{"formula": "silanol-terminated SiO2 (α-cristobalite, (101) face) with 4.9 single ≡Si–OH sites per nm²", "case": "C atom (in a molecule with no bond to the surface; bonded to 3 H and C) of intact adsorbed EtOH, surface coverage 0.61 nm⁻²", "xc": "r²SCAN+rVV10", "d_C-H [Å]": 1.09, "C–C bond length [Å]": 1.51, "vertical position with respect to the top non-H surface atom prior to adsorption [Å]": 2.9}